DFT results

Calculations on tetragonal ordered MnAl₀.₇₅Ga₀.₂₅Ge in I4mm, no. 107 with DFT (r2SCAN) yield a magnetic moment per atom of 0.8 Bohr magnetons per atom.
With DFT-LDA, we obtain for orthorhombic GaAgRbF₅ in Pmmm, no. 47 (on the lattice of RbKGaF5) a calculated Eg^dir of 2.731 eV.
With DFT (r2SCAN), we obtain for cubic ordered FrBa₀.₅Sr₀.₅F₃ in Fm3̄m, no. 225 (-1% biaxial strain in the (111) plane) a wavenumber of the lowest-lying optical phonon at the Brillouin zone centre (negative if imaginary) of -67.05 cm^-1.
Calculations on rhombohedral ordered Ga₀.₆Al₀.₄P₀.₂As₀.₈ in R3m, no. 160 with hybrid DFT (HSE06) yield a calculated Eg of 1.9 eV.
With DFT (PBEsol), we obtain for monoclinic TaMg₅O₆ in C2/m, no. 12 (remark: doubtful: a missing or small moment may come from starting with too little spin, or none) a density of states within about 0.4 eV of the Fermi energy of 0.536 states/eV per atom, a Hill shear modulus of 39.07 GPa and a VRH Young's modulus of 107.3 GPa.
With DFT (r2SCAN), we obtain for trigonal CaBa₂Se₃ in P3̄m1, no. 164 (remark: without LO-TO splitting) a top zone-centre optical mode of 215 cm^-1.
Experimentally, Bi2Te3 (tetradymite structure, R-3m) has a density of 7.86 g/cm³ (from X-ray cell). With DFT (r2SCAN), we obtain for monoclinic Bi₂Te₃ (bismuth(III) telluride) in P2₁/m, no. 11 a ρ_calc of 7.043 g/cc, a ⟨dNN⟩ of 3.045 Å, a unit-cell edge length a of 7.745 Å, a unit cell dimension b of 4.405 Å, a c-axis lattice parameter of 11.07 Å and a lattice parameter β (conventional cell) of 90.09 deg.
Calculations on orthorhombic InAlMgS₄ in P222, no. 16 with DFT (PBEsol) yield a bulk modulus of 42 GPa.
With PET-OMat-S (machine-learned potential), we obtain for rhombohedral Al₂NiCo₂ in R3m, no. 160 a c44 of 64.36 GPa, a Hill-averaged Poisson ratio of 0.321, a longitudinal acoustic velocity (polycrystalline average) of 6.110 km s⁻¹, a S-wave velocity of the polycrystalline material of 3.136 km s⁻¹ and a ΘD (elastic) of 459.8 K.
With HSE12, we obtain for tetragonal CoRh₂Hf in P4/mmm, no. 123 a density of states within about 0.2 eV of the Fermi energy of 0.353 states/eV per atom, a DOS spin polarization near EF of -61.34 % and a highest spin moment of any atom of 2.288 μ_B.
Calculations on rhombohedral Sn₂Ru₃Nb₂ in R3m, no. 160 with mBEEF yield a formation energy from the elements of -0.4 eV per atom.
With PET-OMat-S (machine-learned potential), we obtain for orthorhombic PdHfGeSi in Pmn2₁, no. 31 (remark: without LO-TO splitting) a top zone-centre optical mode of 343 cm^-1.